Simulation summary

crystal & symmetry & case & method & remark & result \\
\hline
In₂AsSb & P4̄m2 & - & DFT-PBEsol & doubtful & single-crystal elastic constant C44 28.38 GPa; Poisson's ratio (Voigt–Reuss–Hill average) 0.311; hardness (Vickers, empirical estimate) 3.142 GPa; longitudinal acoustic velocity (polycrystalline average) 3.670 km/s; aggregate shear-wave velocity VS 1.921 km/s; Debye temperature from elastic constants 202.8 K \\
ZnO & - & sheet, +0.75% biaxial strain in its plane & DFT-PBEsol & - & CBM depth below vacuum 3.6 eV \\